| crystal | symmetry | method | onset of direct absorption at 1 per μm [eV] | theoretical onset above band gap [eV] | onset of direct absorption at 10 per μm [eV] | direct absorption at 589 nm [per μm] | efficiency of an ideal solar cell 0.5 μm thick by direct absorption [%] |
|---|---|---|---|---|---|---|---|
| triclinic C$_{18}$H$_{17}$F$_3$N$_2$ | P-1 | r2SCAN+rVV10 shifted to the HSE06 gap | 3.74 | 0.03 | 3.74 | 0.00 | 0.4 |
| monoclinic Pb$_2$BrF$_3$ | C2/m | r2SCAN shifted to the HSE06 gap | 4.69 | 0.09 | 5.10 | 0.00 | 0.0 |
| MoO3 | Pc | r2SCAN shifted to the HSE06 gap | 3.75 | 0.22 | 4.42 | 0.00 | 0.5 |
| monoclinic CsLiHgBr$_4$ | P2$_1$/m | r2SCAN+rVV10 shifted to the HSE06 gap | 3.37 | 0.03 | 3.85 | 0.00 | 1.8 |
| orthorhombic LuScO$_3$ | Pnma | r2SCAN shifted to the HSE06 gap | 6.56 | 0.15 | 6.70 | 0.00 | 0.0 |
| monoclinic Zn$_2$O(SO$_4$) | C2/m | r2SCAN shifted to the HSE06 gap | 6.19 | 0.80 | 7.22 | 0.00 | 0.0 |
| orthorhombic FrCeCl$_5$ | Immm | r2SCAN+U shifted to the HSE06 gap | 2.98 | 0.03 | 3.26 | 0.00 | 4.8 |
| triclinic C$_{13}$H$_{13}$N$_5$O | P-1 | r2SCAN+rVV10 shifted to the HSE06 gap | 4.30 | 0.05 | 4.32 | 0.00 | 0.0 |